Compound; Symmetry; System; Method; Remark; Result
AgS2; P2/c; neutral S vacancy (V_S) (site 2 of 2), S-rich limit, 24-atom supercell; DFT-HSE06; doubtful: it includes the strain energy of another functional's geometry; ΔE_f 1.14 eV
ZrMoN; P4/nmm; -; r2SCAN-L; -; average DOS within approximately ±0.2 eV of the Fermi level 0.424 states/eV per atom
Hf3TiPt6Ni6; Fmm2; -; DFT-PBEsol; -; volume per atom 13.9 Å^3/atom
(100) RbZnInAs2 surface; C2/m; 13.5-Å-thick slab; DFT-HSE06; -; calculated smallest direct gap 0.945 eV